First-principles data

formula	symmetry	case	functional	remark	result	experimental value
Ca3Ni7Pd2	R-3m	-	r2SCAN+SOC	-	MCA constant -0.16 MJ/m³; magnetic anisotropy ΔE -0.025 meV per magnetic atom	-
URb5O6	C2/m	-	HSE06 hybrid DFT	-	calculated energy gap 1.02 eV	-
AuGaGe	P63mc	197Au Mössbauer spectrum	r2SCAN meta-GGA	-	QS(Au) 4.23 mm/s; electric field gradient V_zz at Au 39.9 ×10²¹ V/m²; asymmetry parameter of the electric field gradient at Au 0.00	-
PtCaSi2	Cmcm	-	r2SCAN meta-GGA	-	electric field gradient V_zz at Pt -11.2 ×10²¹ V/m²; asymmetry parameter of the electric field gradient at Pt 0.17	-
Ge5Te4Se	C2/m	-	HSE06+SOC	-	Seebeck coefficient α at 900 K without doping 88 μV/K	-
YAl3N4	Cm	Mn on Y's site, in the growth that favours it most	r2SCAN with HSE06 band edges	Its formation energy is below zero at every Fermi level, so either the crystal takes up this defect in bulk, or a competing phase that would limit it isn't listed	formation energy with the Fermi level at midgap -0.99 eV	-
Au2Pd6Mn	P-1	197Au Mössbauer spectrum	r2SCAN meta-GGA	-	QS(Au) 0.53 mm/s; electric field gradient V_zz at Au 4.92 ×10²¹ V/m²; asymmetry parameter of the electric field gradient at Au 0.38	-
IrNi4Ti	C2/m	-	r2SCAN+SOC	-	MCA constant 0.32 MJ/m³; magnetic anisotropy ΔE 0.047 meV per magnetic atom	-
IrCoYB2	I-4m2	-	r2SCAN meta-GGA	-	electric field gradient V_zz at Co 0.45 ×10²¹ V/m²; abs(C_Q) for Co 4.53 MHz; highest nuclear quadrupole resonance frequency of cobalt 0.971 MHz	-
Al0.867Co0.133P	F-43m	random alloy	r2SCAN meta-GGA	-	site-averaged size of the atomic-sphere spin moment on cobalt 1.24 Bohr magnetons	-
Sc2O2S (scandium oxysulfide)	P6_3/mmc	magnesium replacing scandium, in the growth regime where the defect forms most readily	r2SCAN with HSE06 band edges	-	formation energy with the Fermi level at midgap 0.15 eV	-
CuCoSc2	P4/mmm	-	r2SCAN+SOC	-	MCA constant 0.023 MJ/m³; magnetic anisotropy ΔE 0.0093 meV per magnetic atom	-
a-Al0.8La0.2O0.91N0.39/InP interface	-	-	r2SCAN meta-GGA	a learned potential made the glass; this method failed its lab check	ρ (insulator) 3.829 g/cm³; optical permittivity of the dielectric 3.530	-
SrTiGeO5	P21/c	-	r2SCAN meta-GGA	-	m*_pol (electron) 3.8 mₑ	-
half-Heusler SnPtTi	-	holes	HSE06+SOC	-	maximum S²σ/τ at 300 K 13 ×10¹⁰ W/(m K² s); maximum S²σ/τ at 600 K 36 ×10¹⁰ W/(m K² s); maximum S²σ/τ at 900 K 63 ×10¹⁰ W/(m K² s)	-
FeZnMg14O16	P4/mmm	-	r2SCAN meta-GGA	-	slowest magnon speed 0.61 km s⁻¹	-
InGaAs2(001) with a ScGa3 overlayer	-	-	r2SCAN with HSE06 band edges	this method failed its lab check	n-type SBH -0.22 eV; p-type SBH 0.74 eV	-
LuYO4	Cm	holes	HSE06+SOC	-	S (300 K, doping 1e+18 cm⁻³) 661 μV/K; S (300 K, doping 1e+19 cm⁻³) 463 μV/K; S (300 K, doping 1e+20 cm⁻³) 268 μV/K; S (300 K, doping 1e+21 cm⁻³) 116 μV/K	-
InP (indium phosphide)	-	tin replacing phosphorus	HSE06 hybrid DFT	-	zero-phonon line (ZPL) for electron capture at q = 0 0.80 eV; d_FC (electron capture, initial charge state 0) 0.23 eV; mean phonon energy E_ph for capture of an electron by the 0 charge state 25 meV; peak emission energy E_em for electron capture at charge 0 (if radiative) 0.58 eV; emission linewidth at 300 K for electron capture by the 0 charge state 0.27 eV	-
GaIrNiBa	R3m	-	r2SCAN meta-GGA	-	electric field gradient V_zz at Ir 10.6 ×10²¹ V/m²; asymmetry parameter of the electric field gradient at Ir 0.00; abs(C_Q) for Ir 210 MHz; highest nuclear quadrupole resonance frequency of iridium 105 MHz	-
ZrP2S6	P4_2/m	-	r2SCAN meta-GGA	-	h⁺ polaron eff. mass 1.5 mₑ	-
4H-silicon carbide	-	phosphorus replacing silicon, 2a position with (x, y, z) = (0, 0, 0)	r2SCAN with HSE06 band edges	further charges may be stable	(1+/0) donor level above the valence band 3.09 eV	SiC (4H, P63mc): defect level below the conduction band = 53 meV (for P, donor, hexagonal site, electrical measurements)
Cd4BeTe5	I-4	-	r2SCAN+rVV10	-	rms vibrational amplitude of cadmium in the c direction at 298 K 0.144 Å; u_rms,⊥c(Cd, 298 K) 0.145 Å; rms vibrational amplitude of beryllium in the c direction at 298 K 0.125 Å; u_rms,⊥c(Be, 298 K) 0.124 Å; rms vibrational amplitude of tellurium in the c direction at 298 K 0.120 Å; u_rms,⊥c(Te, 298 K) 0.121 Å	-
SrTiO3(100)/Cu3NbS4(100) junction	-	-	r2SCAN+rVV10	-	work of separation per unit area 0.74 J m-2; dipole potential step across the interface -2.21 eV	-